Computed values

We ran PBEsol on PtAu [P-6m2, no. 187] and found that its mean atomic volume is 16 Å³/atom.

When Y2HfTiC8 [Pmmm, no. 47] (1 + 1 superlattice) is calculated with PBEsol, the mean density of states in a window of roughly ±0.4 eV centred on E_F is 0.228 states/eV per atom.

When PdPtGeSi [Pc, no. 7] (2 + 2 superlattice) is calculated with revPBE, the mean density of states in a window of roughly ±0.4 eV centred on E_F is 0.286 states/eV per atom.

When TaNbPSbS2 [Cm, no. 8] (1 + 1 superlattice) is calculated with PBE, the ΔH_f is -0.6 eV/atom.

We ran PET-OMAD-S (machine-learned potential) on Cd2ZnSe3 [P3m1, no. 156] and found that its mean atomic volume is 26 Å³/atom.

We ran PBEsol+D3(BJ) on a sheet of Bi2SSe2 (two layers, parallel, Se over S) and found that its E_vac − E_VBM is 5.5 eV.

We ran AM05 on CoNiTe4 [P-3m1] (2 + 2 superlattice) and found that its ΔH_f is -0.1 eV/atom.

When TaNbCN [Pma2] (2 + 2 superlattice) is calculated with PET-OMat-S (machine-learned potential), the mean atomic volume is 11 Å³/atom.

We ran PBE on Ag2GaAlO4 [P-3m1, no. 164] and found that its mean atomic volume is 12 Å³/atom.

We ran rev-vdW-DF2 on Sn2Ge2SSe3 [Pm] (4 + 4 superlattice) and found that its D_calc is 5.433 g/cm^3, its average nearest-neighbor distance is 2.626 Å, its cell length a is 4.415 Å, its lattice constant b is 3.997 Å, its lattice parameter c is 22.57 Å and its conventional unit-cell parameter β is 90.17 °.

When NiPd [P-3m1, no. 164] (2 + 2 superlattice) is calculated with MEAM (force field), the bulk modulus B is 186 GPa.

We ran rev-vdW-DF2 on a two-dimensional structure of PtS2 (two layers, turned 180°, S over S) and found that its E_vac − E_VBM is 6.2 eV.

When HfTiC2 [P4/mmm] is calculated with PBEsol, the mean atomic volume is 11 Å³/atom.

We ran PBE+D3(BJ) on a two-dimensional structure of PtClBr (two layers, turned 180°, Br over Br) (remark: doubtful) and found that its workfunction is 5.2 eV.

When Y2TlInO2Se2 [Pmm2] (2 + 2 superlattice) is calculated with MACE-MPA-0 (machine-learned potential), the mean atomic volume is 30 Å³/atom.

We ran HSE06+D3(BJ) on a two-dimensional structure of InGaSSe (two layers, parallel, Se over In) and found that its calculated bandgap energy is 2.1 eV.